WSe2 in the monolayer limit, one impact of a neutral 25 eV Ar atom, incident along the normal, aimed at a point 0.1 Å from the middle of the widest gap between the top atoms, on a line that passes 1.81 Å from Se at the top and 1.94 Å from Se at the top, slab at 0 K, at the moment of the greatest force on the projectile
functional: PBEsol on r²SCAN geometries
remark: not checked against measurements; one trajectory, not a mean
potential energy V (zero for the slab at rest with the projectile far away): 11.08 eV

amorphous Al2O3 (bare surface), one impact of a neutral 15 eV Ar atom, incident along the normal, aimed at a point 0.1 Å from the highest atom, which is O, on a line that passes 0.10 Å from O at the top and 1.49 Å from Al 0.5 Å below the top, slab at 0 K, at the moment of the greatest force on the projectile
functional: HSE06 on r²SCAN geometries
remark: not checked against measurements; one trajectory, not a mean; a learned potential made the glass
potential energy V (zero for the slab at rest with the projectile far away): 5.45 eV

fluorinated monoclinic HfO2(-111), with 18.3 F per nm², after adding 3.1 HF per nm², one impact of a neutral 25 eV Ar atom, incident along the normal, on a line that passes 1.60 Å from F 2.5 Å below the top and 0.76 Å from F 3.6 Å below the top, slab at 0 K, at the moment of the greatest force on the projectile
functional: PBEsol on r²SCAN geometries
remark: not checked against measurements; one trajectory, not a mean
potential energy V (zero for the slab at rest with the projectile far away): 8.55 eV

β-Si3N4(0001) with 6.0 NH2 and 6.0 NH per nm², after adding 2.7 HCl per nm², one impact of a neutral 50 eV Ar atom, incident along the normal, on a line that passes 1.67 Å from Cl 1.9 Å above the top and 1.51 Å from H 0.5 Å above the top, slab at 0 K, at the moment of the greatest force on the projectile
functional: RPBE on r²SCAN geometries
remark: not checked against measurements; one trajectory, not a mean
potential energy V (zero for the slab at rest with the projectile far away): 13.30 eV